Simulation summary

formula & space group & system & functional & strain normal to the (11-20) plane [%] \\
\hline
C14 Laves phase Fe2Ti & - & -1% biaxial strain in the (11-20) plane & GGA-PBEsol & 0.980 \\
trigonal Ti3CN2 & P-3m1, No. 164 & +0.5% biaxial strain in the (11-20) plane & GGA-PBE & -0.278 \\